DFT results

C on Al's site next to interstitial H in alpha-Al2O3 (R-3c) (charge -1, spin 1/2, about C1 symmetry, nucleus: Al with 6 O at 1.77 to 2.04 Å, 2.79 Å from the atom with the most spin) was studied in r2SCAN on HSE06 geometries (remark: this charge is never the stable one; the isotropic part lacks core polarization), where its ²⁷Al isotropic hyperfine coupling constant equals 28.5 MHz and its ²⁷Al dipolar hyperfine coupling b (A_∥ = a_iso + 2b) equals 2.12 MHz.
A vacancy of Al next to a vacancy of N in wurtzite AlN (P63mc) (charge -1, spin 1/2, about Cs symmetry, nucleus: Al with 3 N at 1.84 to 1.85 Å, with the most spin, mean of 2 alike) was studied in HSE06 hybrid DFT (remark: the isotropic part lacks core polarization), where its ²⁷Al isotropic hyperfine coupling constant equals 108 MHz and its ²⁷Al dipolar hyperfine coupling b (A_∥ = a_iso + 2b) equals 16.5 MHz.
Al on Si's site next to Al on Si's site in α-quartz SiO2 (P3221) (charge -1, spin 1/2, about C1 symmetry, nucleus: Al with 4 O at 1.70 to 1.81 Å, part of the defect, 1.81 Å from the atom with the most spin) was studied in PBEsol on HSE06 geometries (remark: the isotropic part lacks core polarization), where its ²⁷Al isotropic hyperfine coupling constant equals -24.1 MHz and its ²⁷Al dipolar hyperfine coupling b (A_∥ = a_iso + 2b) equals 0.98 MHz.
Al on Si's site in Si2N2O (Cmc21) (charge 0, spin 1/2, about C1 symmetry, nucleus: Al with 1 O at 1.69 Å and 3 N at 1.80 to 1.93 Å, part of the defect, 1.93 Å from the atom with the most spin) was studied in r2SCAN on HSE06 geometries (remark: the isotropic part lacks core polarization), where its ²⁷Al isotropic hyperfine coupling constant equals -19.7 MHz and its ²⁷Al dipolar hyperfine coupling b (A_∥ = a_iso + 2b) equals 0.40 MHz.
A nearest-neighbor Al_Si–Oᵢ pair in Si-I (charge 0, spin 1/2, about Cs symmetry, nucleus: Al with 1 O at 1.69 Å and 3 Si at 2.39 to 2.55 Å, part of the defect, 2.55 Å from the atom with the most spin) was studied in r2SCAN on HSE06 geometries (remark: this charge is never the stable one; probably depends on the cell's size; sensitive to the k-mesh; the isotropic part lacks core polarization), where its ²⁷Al isotropic hyperfine coupling constant equals 0.45 MHz and its ²⁷Al dipolar hyperfine coupling b (A_∥ = a_iso + 2b) equals 12.7 MHz.